DFT-PBEsol run on B2 RuAl in Pm-3m, Y on Ru's site (remark: not checked against measurements) finished: change in defect formation energy at -1.5% volumetric strain under hydrostatic deformation = 282 meV, change in defect formation energy at +1.5% volumetric strain under hydrostatic deformation = -278 meV, formation energy relative to the unstrained crystal at -2% biaxial strain in the (001) plane = 385 meV, formation energy relative to the unstrained crystal at +2% biaxial strain in the (001) plane = -396 meV, formation energy change ΔE_form (uniaxial stress ∥ [100], -1% strain) = 65 meV, formation energy change ΔE_form (uniaxial stress ∥ [100], +1% strain) = -67 meV